* monoclinic HfO2 with a fluorinated (001) face carrying bridging fluorine at an areal density of 7.6 nm⁻², N atom (bonded to 2 C and Hf, and to Hf of the surface; one of 2 alike) of intact adsorbed Hf(NMe2)4, at a coverage of 0.95/nm²: r2SCAN+rVV10 (remark: one of several forms of this termination; the surface is metastable, as it has a lower form) r(N-C) 1.47 angstrom, r(N-Hf) 2.31 angstrom, interatomic distance of the N-Hf bond (adsorbate to substrate) 2.25 angstrom, vertical distance above the highest heavy atom of the adsorbate-free surface 1.2 angstrom